Simulation summary

TiTaMo [P3m1], (011̄1)-oriented surface by r²SCAN → surface formation energy 2.50 J/m²
NbV7F16 [Immm] by r²SCAN+U → average volume per atom 12.8 Å³ per atom
BaNd₂In₂O₇ [P4₂/mnm] by HSE (remark: 4f moments left out) → magnetic moment per atom 0.00 μB/atom
indium monosulfide [Pnnm] by derived from a search for surface states (r²SCAN) (remark: may differ on a face or cut of like energy) → fraction of the bulk semilocal band gap retained at the surface 85 %
Ti₃Ir₂SnO [Fd3̄m], (331)-oriented surface by r²SCAN → surface formation energy 1.84 J/m²
Ti₃N [P6₃22] by r²SCAN → magnetic moment per atom 0.00 μB/atom
Li2Ga2C3 [P-3m1] by r²SCAN+rVV10 → theoretical density 3.24 g/cm3, formation energy ΔE_cp relative to the most competing phases 55 meV/atom, cohesion energy 4.79 eV per atom, DOS at the Fermi level 0.13 per eV per atom
La₂Th₃Ge₃C [P6₃/mcm], (101̄0)-oriented surface by r²SCAN → surface formation energy 1.02 J/m²
Sr3Ir2O9 [R-3c], (01-12) surface by r²SCAN → surface formation energy 0.50 J/m²
ScGaS₃ [Cmc2₁] by HSE → calculated bandgap energy 2.65 eV
ZnBe₄Se₅ [C2], (103̄)-oriented surface by r²SCAN+rVV10 → surface formation energy 0.66 J/m²
Ba₄Sb₂O [P4/nmm] by an optimally tuned hybrid (PBE-based) → tuned fraction of short-range exact exchange 34.4 %, Wannier function spread (tuning orbital) 4.87 Å²
ordered HgSe₀.₅S₀.₅ [P4̄m2], neutral Vac_Se center by r²SCAN+rVV10 → vacancy-induced change in total magnetic moment 0.00 Bohr magnetons
V₁₇S₃₂ [P3̄m1] by r²SCAN → ⟨γ⟩_Wulff 0.26 J/m², percentage of total facet area from the dominant form in the equilibrium morphology 47 %, ECS flatness 2.12, elongation of the equilibrium morphology 1, sphericity of the Wulff shape 0.85, formation energy of a 5-nanometer particle -1.020 eV per atom
Na₃LuY₂(P₂S₆)₃ [P1̄] by r²SCAN+rVV10 → theoretical density 3.00 g/cm3, formation energy ΔE_cp relative to the most competing phases 0 meV/atom, cohesion energy 4.18 eV per atom
Fe₅Co₂Pd₅ [P4/mmm], Hᵢ center by r²SCAN → E_b of one added H atom -0.21 eV, change in cell volume induced by one extra hydrogen atom 2.8 Å^3, H-induced change in net cell magnetic moment (one atom added) -0.19 Bohr magnetons, net moment loss −ΔM on addition of one H atom 0.19 Bohr magnetons
Mg₄BeGa₆Al₄Te₂₀ [C2] by r²SCAN → formation energy -0.61 eV per atom
Ni₃Ga₃Ge₂ [R3̄m] by r²SCAN → bulk elastic modulus 129 GPa
TiWO5 [P4/n] by r²SCAN+U → magnetic moment per atom 0.00 μB/atom
InCr₆Te₈ [P3̄m1] by r²SCAN → magnetic moment per atom 1.51 μB/atom
Tl₂Ce₂O₇ [Fd3̄m] by r²SCAN → average volume per atom 14.8 Å³ per atom
Pb₂PoO₆ [P3̄1m], (112̄2)-oriented surface by r²SCAN → surface formation energy 0.71 J/m²
PbGaF₇ [Imma] by r²SCAN+rVV10 → m*_DOS,e 0.74 m₀, hole density-of-states effective mass 14.70 m₀, closest approach in energy of the next band to the lowest conduction band in the vicinity of the CBM 1.06 eV, lightest principal electron mass 0.71 m₀, heaviest principal electron mass 0.83 m₀, energy of the lowest opposite-spin conduction state above the conduction band minimum 0.00 eV
sodium disilicate [P2₁/c] by HSE → calculated E_g (direct) 6.38 eV